ωB97M-V//ωB97X-D3(BJ) predicts that the reactant complex of the gas-phase protolysis Hf(N(CH3)2)4 + (CH3)2NNH2 → Hf(CH3N(CH3)NH)(N(CH3)2)3 + HN(CH3)2 (singlet) (remark: not checked against measurements) has an enthalpy relative to the separated reactants at 298 K of -57.2 kJ mol⁻¹.
r2SCAN molecular dynamics gives the phosphorus recoil atom in GaP (gallium(III) phosphide) [F4̄3m] (single 42.8 eV recoil along [0.32 -0.48 1] in a 144-atom cell at 0 K, 4-fold Ga coordination, launched 26° from the vector to a bonded neighbour, initial line of flight passing 1.0 Å from the Ga atom 2.1 Å ahead) a number of surviving Ga vacancies of 1, a number of surviving P vacancies of 0.00, a final N_int + N_off-site + N_antisite of 1, a number of atoms that replaced another atom of the same element of 2 and a final PKA displacement of 6.7 angstrom.
HSE06 predicts that a •N≡Ga3 center near the interface of Si₃N₄ on GaN(11̄00) (z = 0.8 Å into GaN, with z = 0 at interface 1) (remark: one site in one model; the carrier is trapped on other atoms nearby; this method failed its lab check on Si and SiC) has a defect transition level above the valence band of GaN for charge 0 → -1, without lattice relaxation after the transition of 2.55 eV, a lattice relaxation energy following the vertical 0 → -1 transition of 0.95 eV and an offset ΔQ of the potential energy minima in the configuration coordinate diagram, 0/-1 of 2.1 amu^½ Å.
ωB97M-V/C-PCM//B3LYP-D4 predicts that the In-N bond-breaking step in wet etching of InN (modeled by the In(NH₂)₂(NH₃)-NHIn(NH₂)₂(NH₃) cluster) by liquid water (hydrolysis pathway, in pure water, 3 extra water molecules treated explicitly) (remark: this method missed its lab check; includes the metal's uptake of water; the metal may hold too few waters; forms with a further bridge, which can be much lower, were left out) has a relative Gibbs energy of the pre-reactive complex (25 °C, separated reactants as zero) of -164.5 kJ mol⁻¹, a Gibbs free energy of activation for In–N bond cleavage at 25 °C relative to the separated reactants of -124.4 kJ mol⁻¹ and a relative free energy of the product complex (PC) at 25 °C, with the sum of the isolated reactants set to zero of -140.9 kJ mol⁻¹.
HSE06-D3(BJ)//r2SCAN+rVV10 predicts that the reaction O-H* + V(NEtMe)4 → O-V(NEtMe)3* + HNEtMe (first ligand exchange) on silanol-terminated SiO₂(101) in the α-cristobalite structure, αOH = 4.9 OH/nm² (single silanols only) (1.63 nm² supercell) (remark: not checked against measurements) has a precursor-state adsorption energy before reaction (negative = bound) of -1.08 eV and an E_rxn at the most stable site found (separated products vs. separated reactants) of -1.53 eV.
DLPNO-CCSD(T)/CBS//B3LYP-D4 plus ωB97M-V/SMD solvation with no outer waters and a literature proton hydration energy gives the dissociation of [Au(C₃H₃O₄)(OH)]⁻ into [Au(C₃H₂O₄)(OH)]²⁻ and H⁺ in water (ligand, in any protonation state: malonate) (remark: the same calculation in ωB97M-V/SMD missed its lab check; the method's mean absolute error on like measurements is 4.4 log units) a dissociation constant (pKa, 25 °C) of 9.9.
r2SCAN+rVV10 predicts that the reaction Ge-Ge + NH3 → Ge-NH2 + H-Ge of one molecule with one Ge-Ge bond in amorphous GeSe (at one 2.5 Å bond picked for a low transition state, with the attacked Ge bonded to 4 Ge, and the leaving Ge to 3 Se and 1 Ge at angles of 92°, 93° and 148° to the bond, at the transition state) (remark: a learned potential made the glass; a higher saddle may lie on the way) has a net atomic charge on the attacked Ge (Bader) of 0.54 e, a Bader effective charge of the departing Ge atom of 0.86 e, a net atomic charge of the molecule's N from Bader analysis of -1.31 e and an AIM charge on the hydrogen atom being transferred of 0.00 e.
optB86b-vdW on r2SCAN geometries predicts that substitutional iridium on the nickel site (IrNi) in Ni₃Si (trinickel silicide) [Pm3̄m] (remark: not checked against measurements) has an Ir impurity formation energy, referenced to bulk Ir and bulk Ni of 0.44 eV.
ωB97M-V/SMD//B3LYP-D4 predicts that HF-induced splitting of YF₂(H₂O)-OY(OH)₂(H₂O) (Y₂O₃ model cluster) at its Y–O bond under aqueous conditions (3 extra explicit H2O, [etchant] = 1 M, incoming ligand coordinates to the metal first) (remark: this method missed its lab check; includes the metal's uptake of water; the metal may hold too few waters; forms with a further bridge, which can be much lower, were left out) has a relative electronic energy of the intermediate with the bond uncleaved and a new ligand other than water at the metal center (separated reactants = 0) of -204.1 kJ mol⁻¹ and an electronic energy of TS2 (Y-O bond cleavage) relative to the separated reactants of -155.1 kJ mol⁻¹.
LAK on r2SCAN geometries gives GaP (F-43m) at a substitutional Sn doping level of 7.7×10²⁰ cm⁻³ (Ga-site dopant fraction x = 3.12%) (neutral dopants on a regular lattice, r2SCAN cell of the dopant-free crystal, SOC off) (remark: not checked against measurements; the sampled k-points may miss some valleys) a Fermi energy EF above the conduction-band minimum (CBM) of 0.203 eV.
r2SCAN gives a Ga atom (bonded to 6 O; 3.74 Å from the defect) at an O vacancy (charge +2; the missing O was bonded to 1 In, 2 Ga and 1 Zn; nearest metals In at 2.4 Å, Ga at 2.5 Å, Zn at 2.7 Å, Ga at 2.8 Å and Zn at 3.2 Å) in amorphous In-Ga-Zn-O (In:Ga:Zn = 1:4:1) (remark: not checked against measurements; a learned potential made the glass; includes a lasting rearrangement of the glass; without the cell's charged background, about 0.2 eV higher per unit of positive charge; with the core hole its sign may differ) an initial-state chemical shift of the Ga 1s binding energy from its mean in the defect-free film of -0.14 eV and an initial-state Ga 1s core-level binding energy shift relative to the same atom in the defect-free structure of -0.10 eV.
rev-vdW-DF2 predicts that the band of the rock of CH3 bonded to three Ru (mixed with the torsion of CH3 bonded to three Ru; the higher in wavenumber of 2 such; one mode per cell) at the reacting site after the step SiMe3* → SiMe2* + Me* (earlier: SiMe3(NMe2) dissociates at its bond to NMe2) on Ru(0001) (clean) (1.0 nm² surface cell) (remark: not checked against measurements; the product may have lower forms) has an infrared intensity per cell for polarization perpendicular to the surface of 0.0 km/mol.